[r²SCAN] wurtzite GaN [P63mc], Ge on Ga's site next to a vacancy of N, net spin 1 μB at charge +1 and 0 μB at charge 0: total mass-weighted distortion ΔQ (+1/0) = 2.07 amu^½ Å, largest shift in atomic position between the relaxed +1 and 0 charge states = 0.12 Å
[r²SCAN] beta-Ga2O3 [C2/m, No. 12], iridium substitutional on gallium, Ga sublattice position coordinated by 6 O atoms, mean separation 2.00 Å, total spin magnetization 1 μB (charge state +1), 0 μB (charge state 0): total mass-weighted distortion ΔQ (+1/0) = 1.24 amu^½ Å, largest shift in atomic position between the relaxed +1 and 0 charge states = 0.07 Å